Q: What does LDA give for a Cl_{Br} center (next to 3 Mn) in a sheet of PbMn2Br6 (substituted fraction x = 1/18)?
A: The net spin magnetic moment per cell is 30 Bohr magnetons and the maximum local spin moment is 4.786 Bohr magnetons.

Task: estimate the TASK result for a Cu_{Cd} center (site 1 of 2) in MgCd2Zn3O6 (No. 6) (substituted fraction x = 1/4).
Answer: net spin magnetic moment per cell 0.994 Bohr magnetons and maximum local spin moment 0.648 Bohr magnetons

Q: What does PBEsol give for Sc substituting for V (site 4 of 4) in VOF2 (P1) (1 in 12)?
A: The net spin magnetic moment per cell is 10 Bohr magnetons and the maximum local spin moment is 1.234 Bohr magnetons.

Q: What does r2SCAN+rVV10 give for an O_{F} center (2-fold site) in Rb2CrF5 (No. 123) (substituted fraction x = 1/20)?
A: The net spin magnetic moment per cell is 1 Bohr magnetons and the maximum local spin moment is 2.518 Bohr magnetons.

Task: estimate the LDA result for Pb substituting for Al (site 3 of 3) in Ga4Al3P4As3 (R3m) (1 in 9) (remark: doubtful).
Answer: net spin magnetic moment per cell 0.000 Bohr magnetons and maximum local spin moment 0.000 Bohr magnetons

Task: estimate the PBEsol result for a K_{Ba} center in Ba2OsInO6 (No. 225) (substituted fraction x = 1/6) (remark: not the ground state).
Answer: net spin magnetic moment per cell 8 Bohr magnetons and maximum local spin moment 1.347 Bohr magnetons

Q: What does rev-vdW-DF2 give for I substituting for Se (site 1 of 5) in Hf3ZrS3Se5 (P1) (1 in 10) (remark: doubtful)?
A: The net spin magnetic moment per cell is 0.308 Bohr magnetons and the maximum local spin moment is 0.058 Bohr magnetons.

Task: estimate the LDA result for a Pt_{Al} center in chalcopyrite silver aluminum sulfide (substituted fraction x = 1/10).
Answer: net spin magnetic moment per cell 3 Bohr magnetons and maximum local spin moment 1.017 Bohr magnetons

Q: What does PBEsol give for Sb substituting for Ni in NiC4N6 (P42/mnm) (1 in 4)?
A: The net spin magnetic moment per cell is 5 Bohr magnetons and the maximum local spin moment is 1.479 Bohr magnetons.

Q: What does r2SCAN give for an Ag_{Si} center in gamma-nickel orthosilicate (substituted fraction x = 1/4)?
A: The net spin magnetic moment per cell is 13 Bohr magnetons and the maximum local spin moment is 1.615 Bohr magnetons.

Task: estimate the TASK result for a neutral Ga interstitial in ScGaO3 (R3) (40-atom cell).
Answer: net spin magnetic moment per cell 0.998 Bohr magnetons and maximum local spin moment 0.349 Bohr magnetons

Q: What does PBEsol+D3 give for a neutral Sb vacancy in BaSrAg2Sb2 (P-3m1) (24-atom cell) (remark: doubtful)?
A: The net spin magnetic moment per cell is 0.452 Bohr magnetons and the maximum local spin moment is 0.059 Bohr magnetons.

Q: What does MS0 give for a Li_{Se} center (site 2 of 2) in gamma-gallium selenide (substituted fraction x = 1/14)?
A: The net spin magnetic moment per cell is 1 Bohr magnetons and the maximum local spin moment is 0.091 Bohr magnetons.

Task: estimate the LDA result for a Sb_{Se} center (site 4 of 7) in Ga5Al3TeSe7 (No. 156) (3.57% Sb-doped) (remark: doubtful).
Answer: net spin magnetic moment per cell 0.021 Bohr magnetons and maximum local spin moment 0.002 Bohr magnetons

Task: estimate the PBEsol result for Co substituting for Sn in Cu2ZnSnS4 (I-4) (1 in 5).
Answer: net spin magnetic moment per cell 1 Bohr magnetons and maximum local spin moment 1.122 Bohr magnetons

Task: estimate the LDA result for a neutral V_{As} center (next to 2 Al, 1 Ga and 1 In) in InGa2AlAs4 (No. 6) (calculated in a cell of 32 atoms) (remark: doubtful).
Answer: net spin magnetic moment per cell 0.155 Bohr magnetons and maximum local spin moment 0.011 Bohr magnetons

Q: What does r2SCAN+SOC give for a Mn_{Si} center in chalcopyrite cadmium silicon arsenide (25% Mn-doped)?
A: The net spin magnetic moment per cell is 3.009 Bohr magnetons, the maximum local spin moment is 3.711 Bohr magnetons and the maximum absolute site-resolved orbital moment m_orb is 0.010 Bohr magnetons.

Task: estimate the vdW-DF2 result for Bi substituting for S in Na2HSI (P-1) (1 in 6) (remark: doubtful).
Answer: net spin magnetic moment per cell 0.112 Bohr magnetons and maximum local spin moment 0.043 Bohr magnetons

Task: estimate the LDA result for Te substituting for At (site 1 of 4) in CdAt3 (C2) (1 in 24).
Answer: net spin magnetic moment per cell 1 Bohr magnetons and maximum local spin moment 0.725 Bohr magnetons

Q: What does r2SCAN-L give for Na substituting for Pt in PtN2 (Pa-3) (1 in 8) (remark: doubtful: the moment doesn't fit the electron count, so bands are partly filled on this k-mesh)?
A: The net spin magnetic moment per cell is 0.652 Bohr magnetons and the maximum local spin moment is 0.046 Bohr magnetons.

Task: estimate the HSE06 result for a neutral V_{N} center (site 4 of 7) in In2Ga6N7As (No. 156) (calculated in a cell of 48 atoms) (remark: doubtful).
Answer: net spin magnetic moment per cell 0.500 Bohr magnetons and maximum local spin moment 0.053 Bohr magnetons

Task: estimate the r2SCAN+D3(BJ) result for a P_{Ge} center in CaMgGe (No. 129) (substituted fraction x = 1/8) (remark: doubtful: the moment doesn't fit the electron count, so bands are partly filled on this k-mesh).
Answer: net spin magnetic moment per cell 0.898 Bohr magnetons and maximum local spin moment 0.057 Bohr magnetons

Task: estimate the LDA result for a neutral V_{B} center (4-fold site) in KBOC (No. 160) (calculated in a cell of 60 atoms).
Answer: net spin magnetic moment per cell 3 Bohr magnetons and maximum local spin moment 0.652 Bohr magnetons

Q: What does LDA give for a Re_{Bi} center in eulytite (bismuth orthosilicate) (substituted fraction x = 1/8)?
A: The net spin magnetic moment per cell is 2 Bohr magnetons and the maximum local spin moment is 1.648 Bohr magnetons.